Simulation summary

| Formula | System | Method | Remark | Minimum energy thermochemically required for the reaction at 0 K [eV] |
|---|---|---|---|---|
| gas-phase ion-pair formation e⁻ + Ru(PhEt)(dmbd) → Ru(PhEt)⁻ + dmbd⁺ + e⁻ | PhEt: ethylbenzene, dmbd: 2,3-dimethylbutadiene | B2GP-PLYP-D3(BJ)//ωB97X-D3(BJ) | not checked against measurements | 12.09 |